First-principles data

compound & symmetry & case & functional & net magnetic moment μ [μ_B/atom] \\
\hline
CaCrH6 & R-3 & - & r²SCAN & 0.32 \\
Pt$_{2}$Co$_{4}$Pd & R3m & - & PBEsol & 1.15 \\
Fe$_{3}$Al$_{2}$ & Fdd2 & ε$_{biax}$ = -1.6% in the (010) plane & r²SCAN & 1.38 \\
LiYCr$_{2}$O$_{6}$ & Pmn2$_{1}$ & - & r²SCAN & 0.40 \\
lanthanum chromate(V) & C2/c & keeping the LaMoO4 lattice & r²SCAN & 0.17 \\
Rh$_{4}$NiMn$_{5}$ & P3m1 & - & r2SCAN+rVV10 & 2.09 \\
Cu$_{5}$Co$_{7}$ & P3m1 & - & r²SCAN & 1.01 \\
Mg$_{5}$PrY$_{2}$ & I4/mmm & - & SOGGA & 0.32 \\
HfTi$_{2}$CrC$_{4}$ & C2/m & - & HSE06 & 0.25 \\
Na$_{2}$ScTiO$_{4}$ & P2/m & ε$_{biax}$ = +2.4% in the (001) plane & TASK & 0.12 \\
MnFe$_{5}$PtCo & Amm2 & - & PBEsol & 2.23 \\
Tl2MnSnTe4 & I-42m & -2% biaxial strain in the (001) plane & BLYP & 0.00 \\
MnFeCoNi$_{5}$ & P4/mmm & - & EV93 & 1.34 \\
Ca2Co2Cu & Immm & spins up-up-down & AM05 & 0.12 \\
RhAu & I4$_{1}$/amd & - & r²SCAN & 0.56 \\
FeGeO$_{3}$ (iron metagermanate) & Cmcm & - & HSE06 & 0.80 \\